Simulation summary

r²SCAN+rVV10 run on free-standing Hf0.5Zr0.5O2 slab (parent phase: polar orthorhombic Pca21, orientation: (001), cation layers: 3), polar c axis, layer-by-layer Hf/Zr ordering, OH⁻ and H⁺ adsorbed on the positive and negative faces respectively, each at 1 per 26 Å² (remark: not checked against measurements) finished: mean bond length of oxygen with 2 cation neighbours on the negatively polarised face = 2.00 Å, mean QTAIM charge of O coordinated by 2 cations at the negative-polarization surface = -1.24 e, mean bond length of oxygen with 3 cation neighbours on the negatively polarised face = 2.16 Å, mean QTAIM charge of O coordinated by 3 cations at the negative-polarization surface = -1.34 e, mean bond length of oxygen with 4 cation neighbours on the negatively polarised face = 2.16 Å, mean QTAIM charge of O coordinated by 4 cations at the negative-polarization surface = -1.32 e
DFT (PBEsol) run on titanium trialuminide (Al3Ti) (No. 139), antisite mixing between the sublattices, D0₂₂ structure, long-range order parameter S = 0.50, with 1 for perfect order and 0 for a random alloy (remark: a cell changed shape, which a film might not allow) finished: density = 3.36 g/cm^3, relative volume difference from the pristine crystal with the same number of sites (uncertain by 0.5 percentage points or more) = 2.2 %
r²SCAN-D4//ωB97X-D3(BJ) run on gas-phase dissociative electron attachment e⁻ + SiH3(OSiMe3) → SiH2(OSiMe3)⁻ + H (remark: not checked against measurements) finished: reaction threshold energy from thermochemistry at 0 K = 2.58 eV
ωB97M-V/SMD//B3LYP-D4 run on third intermediate in the aqueous cleavage of the Si-N bond of Si(NH2)3-NH2 (a cluster model of silicon nitride) by HO2⁻ (keeping its O-O bond), 3 further explicit waters, etchant at 1 mol/L, associative path; at this point: adduct finished: Si–N(leaving group) Wiberg bond index = 0.34, IAO partial charge of the central Si = 1.71 e, charge of the departing N atom in the intrinsic atomic orbital basis = -0.77 e, bond order (Wiberg) of the new Si–O linkage = 0.58
a collision-limit estimate on ωB97M-V//PBE0-D3(BJ) run on gas-phase reaction LaCp2(iPr) → LaCp2 + iPr (remark: not checked against measurements) finished: common logarithm of an upper bound on the high-pressure-limit rate constant in s⁻¹ at 200 °C = -7.6, common logarithm of an upper bound on the high-pressure-limit rate constant in s⁻¹ at 300 °C = -2.8, common logarithm of an upper bound on the high-pressure-limit rate constant in s⁻¹ at 400 °C = 0.5
PBE0-D3(BJ) run on gas-phase reaction Pt(CH3)3Cp → Pt(CH3)Cp + C2H6 (remark: the same calculation in ωB97M-V missed its lab check on main-group barriers) finished: Eyring activation enthalpy at 298 K (single step) = 187.5 kJ/mol, entropy of activation at 298 K and 1 bar for a single step = -17 J/(mol K)
DFT (r2SCAN) run on amorphous In-Ga-Zn oxide (In:Ga:Zn = 1:3:2), O atom (bonded to 3 In and 1 Ga; 3.23 Å from the defect) at interstitial H (charge +1; as a hydroxyl; nearest metals Zn at 2.4 Å, In at 2.5 Å, In at 2.8 Å, Ga at 2.9 Å and Zn at 2.9 Å) (remark: not checked against measurements; a learned potential made the glass; without the cell's charged background, about 0.2 eV higher per unit of positive charge; with the core hole its sign may differ) finished: initial-state O 1s core-level binding energy shift relative to the O average in the defect-free film = 0.19 eV, initial-state ΔBE(O 1s) vs. the same atom without the defect = 0.15 eV
LAK on r²SCAN geometries run on amorphous Ga2O3 (a-Ga2O3), O atom (bonded to 3 Ga at 1.82 to 2.01 Å) (the lower in coupling of 2 such), pristine, quenched model 4 (remark: such values missed their lab check; a learned potential made the glass) finished: C_Q(¹⁷O) = 5.36 MHz